* Pt3Ti2CuAl6 [Cmmm]: PET-OMat-S (machine-learned potential) bulk modulus 144 GPa
* C10H8N2S2 [P21/c], at 1.5 GPa: HSE06+D3 calculated smallest direct gap 3.842 eV
* ordered Mg0.2Cd0.8O [I4/m, tetragonal], +1% uniaxial strain along [100]: r2SCAN meta-GGA energy relative to the unstrained cell 0.518 meV/atom, uniaxial stress, positive in tension 1.430 GPa
* AlSc2YN4 [C2/m, monoclinic], +1% biaxial strain in the (010) plane: DFT (PBEsol) volume 12 Å³/atom
* SnSc2N [P63/mmc, hexagonal]: DFT (PBEsol) calculated band gap 0.0 eV
* MoV2CrN4 [P-3m1, trigonal], P-3m1 order with 18% unlike pairs: AM05 (remark: doubtful: it includes the strain energy of another functional's geometry) energy relative to the P3m1 order with 9% unlike pairs -34.47 meV/atom
* HfBa2O4 [I4/mmm, tetragonal], at 15 GPa: HSE06 hybrid DFT (remark: doubtful: two programs disagree under PBEsol) calculated smallest direct gap 5.074 eV, elastic constant C33 329.8 GPa, Poisson's ratio (Hill average) 0.336, longitudinal speed of sound in a polycrystal 5.902 km/s
* Ni2CoSe4 [C2/m, monoclinic], +0.5% biaxial strain in the (010) plane: DFT (PBEsol) density of states within about 0.2 eV of the Fermi level 0.637 states/eV per atom, energy relative to the unstrained cell 0.367 meV/atom, mean in-plane stress, positive in tension 0.820 GPa